Calculated properties

MACE-MPA-0 (machine-learned potential) run on Mn21Au2C6 (Cm), middle pair finished: E_int of the pair (< 0 for attraction) = -0.222 eV
DFT (PBEsol) run on RbC2N2I3 (Pmmn), Se substituting for I (1-fold site), 1 in 12 finished: substitutional energy = 1.08 eV
DFT (r2SCAN) run on Zr2InN MAX phase, Na_Zr center, 1 in 16 finished: electronic density of states near the Fermi level (within about 0.4 eV) = 0.349 states/eV per atom
rVV10 run on NbSe2Br2 (C2/m) (remark: doubtful) finished: m_e* = 0.53 m0
SevenNet-0 (machine-learned potential) run on ordered CdS0.75Se0.25 (C2/m), (010)-oriented surface, 3.9 Å film finished: surface formation energy = 0.28 J/m²
DFT (r2SCAN) run on La2MnRh3Sb4 (C222), Co substituting for Rh (5-fold site), 1 in 9 finished: substitutional energy = 1.02 eV
DFT (r2SCAN) run on BaRhPdSb2, (100)-oriented film, about 9 Å thick (on the ordered crystal's own axes), with Ni for the outermost Rh (remark: doubtful) finished: electronic density of states near the Fermi level (within about 0.2 eV) = 0.549 states/eV per atom
DFT (r2SCAN) run on Ti3PdAl2 (Cmmm) finished: lattice parameter along the a axis = 3.815 angstrom, b = 11.84 angstrom, lattice parameter c = 4.175 angstrom, crystal density = 5.356 g/cm^3, average nearest-neighbor distance = 2.706 angstrom, minimum distance between any two atoms = 2.688 angstrom
optB88-vdW run on epsilon-Au3In, (001)-oriented surface, 15.4 Å film finished: WF = 4.93 eV
DFT (PBEsol) run on TaAlB (Cmcm), (100)-oriented surface, 6.6 Å film finished: calculated bandgap energy = 0.00 eV
r²SCAN+SOC run on Au3Ag2In4 (P3m1), neutral In_Ag center (10-fold site), 36-atom cell, from the pure elements (remark: doubtful: it includes the strain energy of another functional's geometry) finished: formation enthalpy = -0.71 eV
HSE06+D3 run on CaMgP2Se6 (R3), two-dimensional (2D) nanosheet, 4 layers finished: calculated direct band gap = 3.157 eV
DFT (r2SCAN) run on Nb2Ru6B (Fm-3m), (111) surface, 13.6 Å film finished: electronic density of states near the Fermi level (within about 0.2 eV) = 0.881 states/eV per atom
r²SCAN+rVV10+SOC run on Y6PdBi2 (P31m), neutral V_Bi center, 27-atom cell, from the pure elements (remark: doubtful: it includes the strain energy of another functional's geometry) finished: formation enthalpy = 3.70 eV
SOGGA run on Cs2ZrI3Cl3 (Fmm2), Te_Cl center (site 2 of 2), 16.7% Te (remark: doubtful) finished: net spin magnetization integrated over the cell = 0.111 μB, largest atomic spin magnetic moment = 0.038 μB
hybrid DFT (HSE06) run on ordered InP0.5As0.25Sb0.25 (P-4m2), Ge_Sb center, 1 in 4 (remark: doubtful) finished: net spin magnetization integrated over the cell = 1 μB